Calculated properties

tetragonal palladium silver arsenide (Pd5AgAs) (space group P4/mmm, no. 123) by r2SCAN -> K0 153 GPa